Calculations on an In atom (neighbours O at 2.02, 2.28, 2.31, 2.35 and 2.55 Å; H at 1.72 Å; nearest metal In at 3.27 Å; 1.72 Å from the defect) at an O vacancy holding one H (charge -1; as H on metal; the missing O was bonded to 3 In and 1 Ga; nearest metals Ga at 1.7 Å, In at 1.9 Å, In at 2.4 Å, In at 2.5 Å and In at 3.6 Å) in amorphous In-Ga-O with In:Ga = 3:1 with HSE06 ΔSCF on r2SCAN geometries (remark: not checked against measurements; a learned potential made the glass; it may ionize in a larger cell; metals trap two of the electrons, and in HSE06 such forms are almost never as stable as charge +1; without the cell's charged background, about 0.2 eV higher per unit of positive charge) yield a XPS chemical shift ΔEb of the In 3d level relative to its mean in the defect-free film of -0.03 eV. With PBEsol ΔSCF on HSE06 geometries, we obtain for an In atom (bonded to 5 O at 1.99 to 2.39 Å; 4.2 Å from the defect's centre; 1.2 Å into the amorphous InGaZnO4 from the interface) at N on O's site with added H (charge +6; 0.2 Å into the amorphous InGaZnO4 from the interface) in a stack of amorphous InGaZnO4 with an amorphous SiO2 overlayer (model #2) (remark: atoms' shifts narrowly missed their lab check; one small model of the interface; includes a wider rearrangement of the stack; an unsure alignment; a final state kept from drawing electrons into an empty level) an In 3d chemical shift relative to the same atom in the absence of the defect of 1.19 eV, an In 3d ΔBE, initial-state part (with defect minus without, same atom) of 1.26 eV and a final-state (screening) contribution to the In 3d binding energy shift relative to the same atom in the defect-free structure of -0.07 eV. Calculations on an In atom (with a share of the trapped electrons; neighbours O at 2.14, 2.20, 2.20 and 2.25 Å; nearest metal In at 3.13 Å; 1.84 Å from the defect) at an O vacancy (charge 0; the missing O was bonded to 4 In; nearest metals In at 1.8 Å, In at 1.9 Å, In at 2.4 Å, In at 2.5 Å and Ga at 3.5 Å) in amorphous In-Ga oxide (In:Ga = 2:1) with LAK ΔSCF on r2SCAN geometries (remark: not checked against measurements; a learned potential made the glass) yield a XPS chemical shift ΔEb of the In 3d level relative to its mean in the defect-free film of -0.47 eV. With r2SCAN ΔSCF on HSE06 geometries, we obtain for an In atom (bonded to 3 O at 2.15 to 2.45 Å; 1.6 Å from the defect's centre; 0.5 Å into the amorphous In3GaZn2O8 from the interface) at an O vacancy (charge 0; 0.7 Å into the amorphous In3GaZn2O8 from the interface) in a stack of bilayer of a-HfO2 on top of a-In3GaZn2O8 (remark: atoms' shifts narrowly missed their lab check; one small model of the interface) an In 3d CLS vs. mean BE inside defect-free a-In3GaZn2O8 of -0.14 eV. With HSE06 ΔSCF on r2SCAN geometries, we obtain for an In atom (with a share of the trapped electrons; neighbours O at 2.09, 2.14, 2.15 and 2.23 Å; nearest metal Zn at 2.81 Å; 1.99 Å from the defect) at an O vacancy with one H 2.1 Å away (charge -1; as H on metal; the missing O was bonded to 2 In and 2 Zn; the metals nearest to the vacant site are Zn at 1.7 Å, In at 2.0 Å, Zn at 2.3 Å, In at 2.6 Å and Zn at 2.6 Å) in amorphous In-Zn-O with In:Zn = 1:3 (remark: not checked against measurements; a learned potential made the glass; it may ionize in a larger cell; metals trap two of the electrons, and in HSE06 such forms are almost never as stable as charge +1; without the cell's charged background, about 0.2 eV higher per unit of positive charge) a XPS chemical shift ΔEb of the In 3d level relative to its mean in the defect-free film of -0.52 eV. Calculations on an In atom (with a share of the trapped electrons; neighbours O at 2.12, 2.19 and 2.23 Å; nearest metal Zn at 2.57 Å; 3.89 Å from the defect) at an O vacancy holding one H (charge -1; as H on metal; the missing O was bonded to 1 In and 3 Zn; nearest metals Zn at 1.7 Å, Zn at 1.9 Å, Zn at 2.0 Å, In at 2.4 Å and Zn at 3.6 Å) in amorphous In-Ga-Zn-O (In:Ga:Zn = 1:1:4) with r2SCAN ΔSCF (remark: not checked against measurements; a learned potential made the glass; it may ionize in a larger cell; metals trap two of the electrons, and in HSE06 such forms are almost never as stable as charge +1; includes a lasting rearrangement of the glass; without the cell's charged background, about 0.2 eV higher per unit of positive charge) yield a XPS chemical shift ΔEb of the In 3d level relative to its mean in the defect-free film of -0.51 eV. With r2SCAN ΔSCF on HSE06 geometries, we obtain for an In atom (bonded to 5 O at 2.05 to 2.26 Å; 2.3 Å from the defect's centre; 1.3 Å into the amorphous InGa3Zn2O8 from the interface) at an O vacancy with added 2 F (charge 0; 0.3 Å into the amorphous HfO2 from the interface) in a stack of bilayer of a-HfO2 on top of a-InGa3Zn2O8 (remark: atoms' shifts narrowly missed their lab check; one small model of the interface) an In 3d CLS vs. mean BE inside defect-free a-InGa3Zn2O8 of -0.13 eV. Calculations on an In atom (neighbours O at 2.08, 2.10, 2.14, 2.17 and 2.21 Å; nearest metal Zn at 3.16 Å; 2.41 Å from the defect) at an O vacancy (charge +2; the missing O was bonded to 2 In and 1 Ga; nearest metals Ga at 2.2 Å, In at 2.3 Å, In at 2.4 Å, Zn at 3.0 Å and In at 3.0 Å) in amorphous In-Ga-Zn-O (In:Ga:Zn = 4:1:1) with HSE06 ΔSCF on r2SCAN geometries (remark: not checked against measurements; a learned potential made the glass; includes a lasting rearrangement of the glass; without the cell's charged background, about 0.2 eV higher per unit of positive charge) yield a XPS chemical shift ΔEb of the In 3d level relative to its mean in the defect-free film of 0.33 eV.